CdBeS2 in I-42d, (001) surface, ending in Be (out of CdBe) over 2 S, from the bulk band edges; r²SCAN; ionization potential (IP) 6.29 eV
Ba7In2Se6F8 (001) in No. 12, top layer half a layer of BaF2, then Ba, from the bulk band edges; r²SCAN; ionization potential (IP) 4.32 eV
Ga-1212 (Sr2YCu2GaO7), (310) surface, top layer Cu, then SrO2, from the bulk band edges; HSE; ionization potential (IP) 6.12 eV
BaCaCoN2 (001) in No. 12, top layer Ba, then N, from the bulk band edges; HSE (remark: The ionisation energy lies outside the usual range, so it may be wrong); ionization potential (IP) 1.46 eV
marcasite LiO2 in Pnnm, (001) surface, ending in half a plane of LiO2 over LiO2, from the bulk band edges; r²SCAN; ionization potential (IP) 4.74 eV
half-Heusler ThRhSb (110), top layer ThRhSb, then ThRhSb, from the bulk band edges; r²SCAN+rVV10; ionization potential (IP) 3.87 eV
ordered Sn0.25Ge0.5Si0.25 (001) in No. 122, top layer 2 Ge, then SnSi, from the bulk band edges; r²SCAN; ionization potential (IP) 4.66 eV
rock-salt SrO in Fm-3m, (110) surface, ending in SrO over SrO, from the bulk band edges; r²SCAN; ionization potential (IP) 3.94 eV
ordered InAs0.75P0.25 (100) in No. 25, top layer In2As2, then In2AsP, from the bulk band edges; HSE; ionization potential (IP) 5.28 eV
BeZnSn2As4 (101) in No. 121, top layer half a layer of Sn, then As, from the bulk band edges; HSE; ionization potential (IP) 5.12 eV
ordered Ba3As1.5P0.5 (001) in No. 14, top layer half a layer of Ba2As2, then 2 Ba, from the bulk band edges; HSE; ionization potential (IP) 2.90 eV
MnTiVSe2S2 (001) in No. 8, top layer Se, then V, from the bulk band edges; HSE; ionization potential (IP) 6.17 eV
KCrF3 in C2/m, (021) surface, ending in 2 F over F, from the bulk band edges; r²SCAN+U; ionization potential (IP) 4.33 eV
half-Heusler YNiBi (111), top layer Bi, then Ni, from the bulk band edges; r²SCAN; ionization potential (IP) 4.74 eV
C18H10Cl8CuF4N2S2 (001) in No. 2, top layer H, then H (out of CH), C (out of CuC2), C (out of CH), N, C, C (out of CCl) and H, from the bulk band edges; HSE; ionization potential (IP) 6.59 eV
Li3Ba2NbN4 (100) in No. 15, top layer Li, then Ba, from the bulk band edges; r²SCAN; ionization potential (IP) 2.68 eV
BaZn2O3 (011) in No. 71, top layer half a layer of Ba, then O, from the bulk band edges; HSE; ionization potential (IP) 3.79 eV
BZT (barium zinc tantalum oxide), (10-10) surface, top layer half a layer of BaZnO, then 2 O, from the bulk band edges; HSE; ionization potential (IP) 5.98 eV
Ca3Mn2O6 (001) in No. 139, top layer Mn, then 2 O, from the bulk band edges; r²SCAN+U; ionization potential (IP) 4.15 eV
rutile germanium(IV) oxide (110), top layer O, then Ge2O2, from the bulk band edges; HSE; ionization potential (IP) 9.39 eV
YBO3 in Cmcm, (100) surface, ending in O over B, from the bulk band edges; r²SCAN; ionization potential (IP) 6.48 eV
La3Gd5O12 (101) in No. 24, top layer LaO2, then Gd2O2, from the bulk band edges; HSE; ionization potential (IP) 5.25 eV
HgZn3Te4 in Pmn21, (010) surface, ending in HgZnTe over Te, from the bulk band edges; HSE; ionization potential (IP) 5.50 eV
cupric tungstate (001) in No. 2, top layer half a layer of O, then WO2, from the bulk band edges; HSE; ionization potential (IP) 9.04 eV
Li3Ga(BO3)2 (100) in No. 2, top layer O, then Li2B, O and O, from the bulk band edges; r²SCAN; ionization potential (IP) 6.38 eV
zirconium trisulphide (130) in No. 63, top layer S, then S (out of ZrS), Zr (out of ZrS), S and S, from the bulk band edges; HSE; ionization potential (IP) 6.22 eV
bunsenite (nickelous oxide), (100) surface, top layer NiO, then NiO, from the bulk band edges; r²SCAN+U; ionization potential (IP) 5.29 eV [experiment: NiO (Fm-3m): ionisation energy 5.4 eV]
lithium manganese(III,IV) oxide (110) in No. 12, top layer half a layer of Mn, then Li, from the bulk band edges; r²SCAN+U; ionization potential (IP) 3.90 eV
ordered CdSnSb0.5P1.5 (100) in No. 5, top layer half a layer of P, then Cd, from the bulk band edges; HSE; ionization potential (IP) 5.38 eV
hafnium(IV) sulfide (0001) in No. 166, top layer S, then Hf, from the bulk band edges; HSE; ionization potential (IP) 6.92 eV
Ag2P2O7 (110) in No. 12, top layer 2 O, then Ag, from the bulk band edges; HSE; ionization potential (IP) 7.52 eV
BaCuScS3 (100) in No. 63, top layer BaCuScS3, then BaCuScS3, from the bulk band edges; r²SCAN; ionization potential (IP) 4.02 eV